DFT results

DFT-r2SCAN gives ZnNd2BaS5 (I4/mcm, tetragonal) a zz component of the Ba electric-field-gradient tensor in its principal axis system of -4.27 ×10²¹ V/m², an asymmetry parameter of the electric field gradient at Ba of 0.00, a magnitude of CQ(Ba) of 24.4 MHz, a highest ν_NQR(Ba) of 12.2 MHz, a zz component of the Zn electric-field-gradient tensor in its principal axis system of -2.98 ×10²¹ V/m² and an asymmetry parameter of the electric field gradient at Zn of 0.00.

DFT-r2SCAN predicts that YSrBaSbO6 (P222, orthorhombic) has a zz component of the Y electric-field-gradient tensor in its principal axis system of -0.58 ×10²¹ V/m², an asymmetry parameter of the electric field gradient at Y of 0.93, a zz component of the Sb electric-field-gradient tensor in its principal axis system of 0.40 ×10²¹ V/m², an asymmetry parameter of the electric field gradient at Sb of 0.68, a magnitude of CQ(Sb) of 5.20 MHz and a highest ν_NQR(Sb) of 1.45 MHz.

r²SCAN+rVV10 predicts that Hf(H2PO4)(PO4)·2H2O (P21, monoclinic) has a zz component of the Hf electric-field-gradient tensor in its principal axis system of 6.26 ×10²¹ V/m², an asymmetry parameter of the electric field gradient at Hf of 0.52, a magnitude of CQ(Hf) of 511 MHz and a highest ν_NQR(Hf) of 106 MHz.

DFT-r2SCAN predicts that GaCo8Sc3 (R3m, rhombohedral) has a zz component of the Ga electric-field-gradient tensor in its principal axis system of -0.46 ×10²¹ V/m², an asymmetry parameter of the electric field gradient at Ga of 0.00, a magnitude of CQ(Ga) of 1.91 MHz and a highest ν_NQR(Ga) of 0.957 MHz.

DFT-r2SCAN gives ZrCaLi2S4 (P2/m, monoclinic) a zz component of the Ca electric-field-gradient tensor in its principal axis system of 0.98 ×10²¹ V/m², an asymmetry parameter of the electric field gradient at Ca of 0.73, a magnitude of CQ(Ca) of 0.966 MHz, a highest ν_NQR(Ca) of 0.195 MHz, a zz component of the Zr electric-field-gradient tensor in its principal axis system of -7.19 ×10²¹ V/m² and an asymmetry parameter of the electric field gradient at Zr of 0.12.

DFT-r2SCAN predicts that LaMg2SnN (P4/mmm) has a zz component of the La electric-field-gradient tensor in its principal axis system of -23.7 ×10²¹ V/m², an asymmetry parameter of the electric field gradient at La of 0.00, a magnitude of CQ(La) of 118 MHz, a highest ν_NQR(La) of 25.3 MHz, a zz component of the Mg electric-field-gradient tensor in its principal axis system of -2.66 ×10²¹ V/m² and an asymmetry parameter of the electric field gradient at Mg of 0.37.

r²SCAN+U gives ScCeSrO4 (Cmc21, orthorhombic) a zz component of the Sr electric-field-gradient tensor in its principal axis system of 6.54 ×10²¹ V/m², an asymmetry parameter of the electric field gradient at Sr of 0.82, a magnitude of CQ(Sr) of 48.2 MHz, a highest ν_NQR(Sr) of 7.59 MHz, a zz component of the Sc electric-field-gradient tensor in its principal axis system of 3.66 ×10²¹ V/m² and an asymmetry parameter of the electric field gradient at Sc of 0.56.

DFT-r2SCAN gives Ga4Pd3La2Ge (P-4m2, tetragonal) a zz component of the La electric-field-gradient tensor in its principal axis system of 5.85 ×10²¹ V/m², an asymmetry parameter of the electric field gradient at La of 0.96, a magnitude of CQ(La) of 29.1 MHz, a highest ν_NQR(La) of 5.63 MHz, a zz component of the Ge electric-field-gradient tensor in its principal axis system of -10.2 ×10²¹ V/m² and an asymmetry parameter of the electric field gradient at Ge of 0.00.

r²SCAN+rVV10 gives Ga2ZnTe2Se2 (C2, monoclinic) a zz component of the Zn electric-field-gradient tensor in its principal axis system of -0.85 ×10²¹ V/m², an asymmetry parameter of the electric field gradient at Zn of 0.39, a magnitude of CQ(Zn) of 2.51 MHz, a highest ν_NQR(Zn) of 0.734 MHz, a zz component of the Te electric-field-gradient tensor in its principal axis system of -29.3 ×10²¹ V/m² and an asymmetry parameter of the electric field gradient at Te of 0.58.

DFT-r2SCAN gives Zn2PdBa8 (C2/m, monoclinic) a zz component of the Pd electric-field-gradient tensor in its principal axis system of -2.32 ×10²¹ V/m², an asymmetry parameter of the electric field gradient at Pd of 0.41, a magnitude of CQ(Pd) of 37.0 MHz, a highest ν_NQR(Pd) of 10.8 MHz, a zz component of the Zn electric-field-gradient tensor in its principal axis system of -1.20 ×10²¹ V/m² and an asymmetry parameter of the electric field gradient at Zn of 0.52.

r²SCAN+rVV10 gives Sn2MgPbCl8 (P2/m, monoclinic) a zz component of the Pb electric-field-gradient tensor in its principal axis system of 10.1 ×10²¹ V/m², an asymmetry parameter of the electric field gradient at Pb of 0.83, a zz component of the Mg electric-field-gradient tensor in its principal axis system of -0.159 ×10²¹ V/m², an asymmetry parameter of the electric field gradient at Mg of 0.83, a magnitude of CQ(Mg) of 0.764 MHz and a highest ν_NQR(Mg) of 0.208 MHz.

DFT-r2SCAN gives Ti2CuSe4 (C2/m, monoclinic) a zz component of the Cu electric-field-gradient tensor in its principal axis system of 0.88 ×10²¹ V/m², an asymmetry parameter of the electric field gradient at Cu of 0.03, a magnitude of CQ(Cu) of 4.68 MHz, a highest ν_NQR(Cu) of 2.34 MHz, a zz component of the Ti electric-field-gradient tensor in its principal axis system of -1.77 ×10²¹ V/m² and an asymmetry parameter of the electric field gradient at Ti of 0.03.